Calculated properties

## BaZnBiH [No. 156]
r2SCAN meta-GGA results
average electron effective mass: 0.06 mₑ

## NaTl$_2$TaO$_4$ [No. 8]
r2SCAN meta-GGA results
remark: doubtful
average electron effective mass: 0.62 mₑ

## NaZn2GaO4 [I-42m]
DFT (PBEsol) results
average electron effective mass: 0.23 mₑ

## NaLaRuH$_6$ [No. 216]
r2SCAN meta-GGA results
average electron effective mass: 0.76 mₑ

## AgAl2O3Br [Cm]
DFT (PBEsol) results
average electron effective mass: 0.30 mₑ

## Rb2AgNbO4 [I-4]
r²SCAN+D3(BJ)-ATM results
average electron effective mass: 0.71 mₑ

## Sr$_2$Nb$_2$O$_7$ [No. 12]
DFT (PBEsol) results
remark: doubtful
average electron effective mass: 2.00 mₑ

## YGa$_4$AlP$_6$ [No. 156]
vdW-DF3-opt1 results
remark: doubtful
average electron effective mass: 0.97 mₑ

## CsMg$_4$As$_3$ [No. 123]
DFT-LDA results
average electron effective mass: 0.31 mₑ

## NaCd$_2$GaSe$_2$S$_2$ [No. 42]
r²SCAN+D3(BJ) results
average electron effective mass: 0.18 mₑ

## Pb$_3$ZnSTe$_3$ [No. 160]
r2SCAN meta-GGA results
remark: doubtful: the gap is so narrow that the bands may be inverted
average electron effective mass: 0.15 mₑ

## AuNO$_2$F$_6$ [No. 10]
r²SCAN+D3(BJ) results
remark: doubtful
average electron effective mass: 2.17 mₑ

## SrTeF$_6$ [No. 12]
r2SCAN meta-GGA results
remark: doubtful
average electron effective mass: 1.19 mₑ

## Li$_2$PbGeSe$_3$S [No. 8]
MS0 results
average electron effective mass: 0.43 mₑ

## KRuF$_6$ [No. 148]
HISS results
remark: doubtful
average electron effective mass: 8.37 mₑ

## KCaI$_2$Br [No. 1]
DFT-LDA results
average electron effective mass: 0.33 mₑ

## Cs$_2$TeCl$_4$I$_2$ [No. 139]
r2SCAN meta-GGA results
average electron effective mass: 0.43 mₑ

## LiAlS$_2$ [No. 115]
GAM results
average electron effective mass: 0.33 mₑ

## CuMg2GaS4 [I-4]
DFT (PBEsol) results
average electron effective mass: 0.21 mₑ

## AsSb$_3$Se$_4$Te$_2$ [No. 6]
r²SCAN+rVV10 results
remark: doubtful: the gap is so narrow that the bands may be inverted
average electron effective mass: 0.15 mₑ

## InGa$_5$ScSb$_7$ [No. 160]
r2SCAN meta-GGA results
average electron effective mass: 0.05 mₑ

## Cs$_2$Bi$_2$O$_5$ [No. 1]
DFT (PBEsol) results
average electron effective mass: 2.32 mₑ

## LiZrPdGa [F-43m]
WC results
average electron effective mass: 1.07 mₑ

## ordered BaAl$_{1.5}$In$_{0.5}$O$_4$ [No. 143]
r2SCAN meta-GGA results
average electron effective mass: 0.49 mₑ

## ordered Ge$_{0.5}$Sn$_{0.5}$SSe [No. 6]
BEEF-vdW results
average electron effective mass: 0.55 mₑ

## ordered In$_{0.2}$Sc$_{0.2}$Ga$_{0.2}$Al$_{0.4}$N [No. 8]
r2SCAN meta-GGA results
average electron effective mass: 0.31 mₑ

## SiGe3S4Se4 [Imm2]
r²SCAN+D3(BJ) results
average electron effective mass: 0.27 mₑ

## Cs2RbKI4 [Cmmm]
DFT (PBEsol) results
average electron effective mass: 0.34 mₑ

## Sb$_2$Ti$_4$O$_{11}$ [No. 12]
AM05 results
average electron effective mass: 1.48 mₑ

## BeCdSe$_2$ [No. 8]
mBEEF results
average electron effective mass: 0.19 mₑ

## Sc$_2$BaSnO$_6$ [No. 146]
LAK results
average electron effective mass: 0.55 mₑ

## ordered AgMg$_{0.5}$Hg$_{0.5}$F$_3$ [No. 148]
HSE06 hybrid DFT results
average electron effective mass: 0.49 mₑ